perovskite CaTcO₃ by r2SCAN => b-axis electron effective mass 0.57 m₀, m_e* along a 0.73 m₀, m_e* along c 0.78 m₀
W5O11(PO4)2 (space group P21/c) by r2SCAN+U => theoretical electronic band gap E_g with SOC included 0.00 eV
orthorhombic Sc₄AuGeO (space group Cmcm, #63) by r2SCAN => average partial charge on scandium by Bader partitioning 1.57 e, average partial charge on gold by Bader partitioning -2.58 e, average partial charge on germanium by Bader partitioning -2.17 e, average partial charge on oxygen by Bader partitioning -1.52 e
Hg4OF6 (space group P63mc) by r2SCAN => m_h* (ab plane) 5.5 m₀, effective mass of holes in the c direction 3.6 m₀
orthorhombic C₁₁H₁₈N₈O₃ (space group Pmn2₁, #31) by r2SCAN+rVV10 => average QTAIM atomic volume of C 6.4 Å3, average QTAIM atomic volume of H 5.0 Å3, average QTAIM atomic volume of O 18.3 Å3, average QTAIM atomic volume of N 15.5 Å3
triclinic C₁₆H₁₈Cl₂O₂Sn (space group P1̄, #2) by r2SCAN+rVV10 => average QTAIM atomic volume of Sn 15.1 Å3, average QTAIM atomic volume of H 6.7 Å3, average QTAIM atomic volume of C 10.6 Å3, average QTAIM atomic volume of O 12.6 Å3, average QTAIM atomic volume of Cl 34.7 Å3
tetragonal Mg₅RhPd₄ (space group P4/mmm, #123) by r2SCAN => main component V_zz of the EFG tensor at Rh 1.65 ×10²¹ V/m², Rh quadrupolar asymmetry parameter η_Q 0.00
monoclinic Y₄Au₂In₅ (space group P2/m, #10) by r2SCAN => unscreened plasma frequency 4.04 eV, root mean square (RMS) electron velocity on the Fermi surface 5.37 ×10⁵ m/s, λ × ρ_0 16.9 ×10⁻¹⁶ Ω m², lowest Drude plasma frequency 3.15 eV, maximum plasma energy ħω_p 5.20 eV, ρλ along the most favorable axis 10.3 ×10⁻¹⁶ Ω m²